DFT results

Calculations on a Na₂AgIn₂(112̄3) slab (R3̄m, No. 166) with r²SCAN yield a γ_surf of 0.36 J m-2. With PBEsol, we obtain for the (21-31) surface of Ta6W (R-3) a γ_surf of 2.72 J m-2. With r²SCAN, we obtain for an Ag₈Hg₄Ge₃VO₁₆(001) slab (Cm, No. 8) (remark: perhaps lowered by a distortion) a γ_surf of 0.46 J m-2. With r²SCAN, we obtain for a Mo₂AlC MAX phase(0001) slab (P6₃/mmc, No. 194) a γ_surf of 2.49 J m-2. With r²SCAN, we obtain for a Mn₂Os(CN)₆(101̄0) slab (P3̄1m, No. 162) a γ_surf of 0.26 J m-2. Calculations on an AuZnGa(331) slab (F4̄3m, No. 216) with r²SCAN yield a γ_surf of 0.89 J m-2. With r²SCAN, we obtain for an Ag₂₆CrF₂₇(100) slab (Fm3̄m, No. 225) (remark: perhaps lowered by a distortion) a γ_surf of 0.36 J m-2. With r2SCAN+rVV10, we obtain for an ordered CdSnSb₀.₅As₁.₅(111) slab (C2, No. 5) a γ_surf of 0.61 J m-2.